Task: estimate the DFT-PBEsol result for Cr5MgS8 in F-43m, No. 216.
Answer: formation energy -0.81 eV per atom

Q: What does r²SCAN+SOC give for LaPdSn2 in Cmcm, No. 63?
A: The formation energy is -0.85 eV per atom.

Q: What does DFT-PBEsol give for Nb7Pt in I4/mmm?
A: The formation energy is -0.20 eV per atom.

Task: estimate the MACE-MPA-0 (machine-learned potential) result for RhCo3Ag3Pt in P-4m2.
Answer: formation energy 0.28 eV per atom

Task: estimate the MACE-MPA-0 (machine-learned potential) result for K2O in P42/mnm.
Answer: formation energy -1.09 eV per atom
Measurements on K2O (cubic, Fm-3m) find a formation enthalpy of -363 kJ/mol.

Q: What does DFT (LDA) give for NaCl-type NNp?
A: The formation energy is -1.13 eV per atom.
As measured, it has a formation enthalpy of -305 kJ/mol (298.15 K, assessed value, from vaporisation data near 2000 K, vapour pressure measurements).

Task: estimate the DFT-r2SCAN result for Ag12AuSb3 in Fmm2, No. 42.
Answer: formation energy 0.02 eV per atom

Q: What does rVV10 give for At2Cd in R-3m, No. 166?
A: The formation energy is -0.60 eV per atom.

Task: estimate the revTPSS result for Bi4La2O9 in C2, No. 5 (remark: doubtful: it includes the strain energy of another functional's geometry).
Answer: formation energy -1.97 eV per atom

Q: What does DFT-PBEsol give for Au2Cd3Pt in P4/mmm, No. 123?
A: The formation energy is -0.21 eV per atom.

Task: estimate the r²SCAN+D3(BJ) result for C18H16Se2 in P2_1/c, No. 14.
Answer: formation energy -0.05 eV per atom

Task: estimate the PBEsol+D3(BJ) result for CCl3F in Pnma, No. 62.
Answer: formation energy -0.79 eV per atom

Q: What does MS-PBEl give for ZrNb3Ru in R3m (remark: doubtful: it includes the strain energy of another functional's geometry)?
A: The formation energy is -0.14 eV per atom.

Q: What does DFT-PBEsol give for NbCoSn in P-62m?
A: The formation energy is -0.14 eV per atom.

Task: estimate the PET-OMat-S (machine-learned potential) result for GdGePt3 in P4mm, No. 99.
Answer: formation energy -0.91 eV per atom

Task: estimate the DFT (LDA) result for Cd4PbTe5 in R-3m, No. 166 (remark: doubtful: it includes the strain energy of another functional's geometry).
Answer: formation energy -0.27 eV per atom

Task: estimate the PET-OMAD-S (machine-learned potential) result for AsAuBi in P2_13, No. 198.
Answer: formation energy -0.02 eV per atom

Q: What does DFT-PBEsol give for BMg2Pd6 in Fm-3m, No. 225?
A: The formation energy is -0.61 eV per atom.

Task: estimate the DFT-HSE06 result for AlAs5BGa3 in R3m, No. 160.
Answer: formation energy -0.28 eV per atom

Task: estimate the DFT-PBEsol result for CdZn2S3 in P3m1.
Answer: formation energy -0.72 eV per atom

Q: What does DFT (LDA) give for Ca2GeSiZn6 in Amm2, No. 38?
A: The formation energy is -0.34 eV per atom.

Q: What does r²SCAN-L give for AgAuS2 in C2/m (remark: doubtful: it includes the strain energy of another functional's geometry)?
A: The formation energy is -0.12 eV per atom.

Q: What does DFT (LDA) give for Cu2MgS4Ti in I-4, No. 82?
A: The formation energy is -1.00 eV per atom.

Q: What does DFT-PBEsol give for Ag2Au4Sn3 in C2/m, No. 12?
A: The formation energy is -0.08 eV per atom.